[RPBE] SmTl₃ in Pm3̄m, (111)-oriented surface: adsorption energy of H by RPBE = 0.10 eV, adsorption energy of OH by RPBE = -1.10 eV, adsorption energy of H less that of OH by RPBE = 1.20 eV
[RPBE] BaZnBi₂ in I4/mmm, (105)-oriented surface (remark: relaxed again to a volume 9% larger than its try's): adsorption energy of H by RPBE = 0.05 eV
[RPBE] Ir₁₁Zn₆B₅ in Pmm2, (010)-oriented surface: adsorption energy of H by RPBE = -0.66 eV, adsorption energy of O by RPBE = 0.76 eV, adsorption energy of H less that of O by RPBE = -1.43 eV
[RPBE] BaMg₄Pd₂ in P4₂/mnm, (100)-oriented surface: adsorption energy of H by RPBE = -0.14 eV, adsorption energy of CO by RPBE = -0.659 eV, adsorption energy of H less that of CO by RPBE = 0.52 eV
[RPBE] Ti₃AsN in Cmcm, (130)-oriented surface: adsorption energy of H by RPBE = -1.072 eV
[RPBE] Hf3AsN in Cmcm, (130) surface: adsorption energy of H by RPBE = -0.95 eV
[RPBE] Ni₃PtSi₄ in P2₁/m, (012)-oriented surface: adsorption energy of H by RPBE = -0.55 eV, adsorption energy of S by RPBE = -0.954 eV, adsorption energy of H less that of S by RPBE = 0.40 eV
[RPBE] Mn2FeCo in F-43m, (110) surface: adsorption energy of H by RPBE = -0.53 eV, adsorption energy of Cl by RPBE = -1.42 eV, adsorption energy of H less that of Cl by RPBE = 0.89 eV
[RPBE] Cu₃Au₂ in P4/m, (121)-oriented surface: adsorption energy of H by RPBE = -0.03 eV, adsorption energy of OH by RPBE = 0.26 eV, adsorption energy of H less that of OH by RPBE = -0.30 eV
[RPBE] Tl₂GeTe₅ in P4/mbm, (100)-oriented surface (remark: relaxed again to a volume 16% larger than its try's): adsorption energy of H by RPBE = 0.61 eV
[RPBE] Ti₃Nb₂MoB₄ in Amm2 (remark: −1.00 eV and −1.09 eV on other faces): adsorption energy of H by RPBE = -1.25 eV
[RPBE] alpha-PdBi₂, (100)-oriented surface: adsorption energy of H by RPBE = 0.57 eV, adsorption energy of O by RPBE = 1.48 eV, adsorption energy of H less that of O by RPBE = -0.91 eV
[RPBE] MnIr₅ in P2/m, (001)-oriented surface: adsorption energy of H by RPBE = -0.23 eV, adsorption energy of CO by RPBE = -1.653 eV, adsorption energy of H less that of CO by RPBE = 1.42 eV
[RPBE] CoOs₂B₂ in P4/mbm, (201)-oriented surface: adsorption energy of H by RPBE = -0.39 eV, adsorption energy of S by RPBE = -1.61 eV, adsorption energy of H less that of S by RPBE = 1.23 eV
[RPBE] C15 MgCu₂: adsorption energy of H by RPBE = -0.28 eV
[RPBE] Mn₃Pt₅ in Cmmm, (221)-oriented surface: adsorption energy of H by RPBE = -0.40 eV
[RPBE] Pd in Fm-3m, (111) surface: adsorption energy of H by RPBE = -0.41 eV, adsorption energy of OH by RPBE = 0.91 eV, adsorption energy of H less that of OH by RPBE = -1.32 eV
[RPBE] CeNiB₄ in I4/mmm, (111)-oriented surface: adsorption energy of H by RPBE = -0.53 eV
[RPBE] Zr6Rh7Al16 in Fm-3m, (111) surface, slab: large: adsorption energy of H by RPBE = -1.295 eV
[RPBE] TiNb5C4 in C2/m, (100) surface: adsorption energy of H by RPBE = -0.94 eV, adsorption energy of OH by RPBE = -1.68 eV, adsorption energy of H less that of OH by RPBE = 0.74 eV
[RPBE] SmCoGa₅ in P4/mmm, (001)-oriented surface: adsorption energy of H by RPBE = 0.12 eV, adsorption energy of OH by RPBE = -0.71 eV, adsorption energy of H less that of OH by RPBE = 0.83 eV
[RPBE] SrZnAl in C2/m, (001)-oriented surface: adsorption energy of H by RPBE = -0.34 eV, adsorption energy of N by RPBE = -0.83 eV, adsorption energy of H less that of N by RPBE = 0.48 eV
[RPBE] inverse Heusler Fe₂CoSi in F4̄3m, (110)-oriented surface: adsorption energy of H by RPBE = -0.674 eV, adsorption energy of CO by RPBE = -1.74 eV, adsorption energy of H less that of CO by RPBE = 1.07 eV
[RPBE] Ti₂GaSb₃ in P4̄m2, (001)-oriented surface, slab: large: adsorption energy of H by RPBE = 0.14 eV, adsorption energy of OH by RPBE = 0.29 eV, adsorption energy of H less that of OH by RPBE = -0.15 eV